- hafnium tantalum carbide HfTaC₂ (R3̄m, no. 166), dilute-limit W incorporation: r²SCAN heat of solution of W 0.27 eV, heat of solution of W at saturation 0.62 eV, change of volume by one atom of W -1.9 Å³
- hafnium gallium nitride Hf₂GaN (P6₃/mmc, no. 194), dilute-limit W incorporation: r²SCAN heat of solution of W 1.18 eV, heat of solution of W at saturation 1.18 eV, change of volume by one atom of W 1.6 Å³
- Fe-Co compound FeCo (Fd3̄m, no. 227), dilute-limit W incorporation: r²SCAN heat of solution of W 1.11 eV, heat of solution of W at saturation 1.11 eV, change of volume by one atom of W 5.7 Å³
- zirconium aluminum carbide Zr₃AlC (Cmcm, no. 63), dilute-limit W incorporation: r²SCAN heat of solution of W 1.13 eV, heat of solution of W at saturation 1.32 eV, change of volume by one atom of W -2.6 Å³
- Ta-Au compound Ta₅Au (Cmmm, no. 65), dilute-limit W incorporation: r²SCAN heat of solution of W -0.65 eV, heat of solution of W at saturation -0.45 eV, change of volume by one atom of W -1.0 Å³
- AlB2-type ZrB2 (P6/mmm), dilute W solute: r²SCAN heat of solution of W -0.28 eV, heat of solution of W at saturation 0.82 eV, change of volume by one atom of W -6.0 Å³
- B27 hafnium monoboride, dilute-limit W incorporation: r²SCAN heat of solution of W 0.37 eV, heat of solution of W at saturation 0.62 eV, change of volume by one atom of W -7.0 Å³
- cobalt gallium boride Co₁₀GaB₃ (Fm3̄m, no. 225), dilute-limit W incorporation: r²SCAN heat of solution of W -0.56 eV, heat of solution of W at saturation -0.02 eV, change of volume by one atom of W 0.5 Å³